Calculations on orthorhombic Ti$_3$Ir$_2$CuGaAl$_2$ in Amm2 with GAM yield an atomic volume of 14.9 Å³/atom.